Calculated properties

Task: estimate the RPA@r2SCAN result for TiPtAl2 (space group P4/mmm).
Answer: heat of formation -0.7 eV atom⁻¹

Task: estimate the DFT-r2SCAN result for L10 TiRh (uniaxially strained by -1.5% along [001]).
Answer: average v_F 3.491 10⁵ m/s, strain-induced change in total energy 0.931 meV atom⁻¹ and uniaxial stress (tension positive) -1.141 GPa